Simulation summary

Within r²SCAN+D4, AgI [P63/mmc] is found to have a net spin moment of 0.0 Bohr magnetons per atom.